DFT results

According to r2SCAN+DMFT at 600 K with a fixed double counting, paramagnetic, with an assumed rate for phonons, Ir$_7$Ni$_6$ (#166) (remark: with mostly assumed scattering) has a Seebeck coefficient S at T = 600 K from dynamical mean-field theory of -16.2 μV K⁻¹.
According to r2SCAN+rVV10, Bi$_2$Pb$_2$Mg (#36) has a crystal density of 8.92 g/cc, a formation energy with respect to competing phases of 38 meV per atom, a cohesive energy E$_c$ of 2.69 eV per atom and a density of states at the Fermi energy of 0.10 per eV per atom.